DFT results

W(100) without adsorbates, one impact of a neutral 8 eV He atom, incident along the normal, on a line that passes 0.19 Å from W 1.5 Å below the top and 0.21 Å from W 4.7 Å below the top, slab at 0 K, depths below the host's highest atom, negative above it
functional: r2SCAN molecular dynamics
remark: one trajectory, not a mean
projectile depth at 22.7 fs: 0.12 Å
projectile depth at 27.7 fs: -0.41 Å
projectile depth at 31.8 fs: -0.98 Å
projectile depth at 35.5 fs: -1.59 Å
projectile depth at 42.5 fs: -2.79 Å
projectile depth at 46 fs: -3.40 Å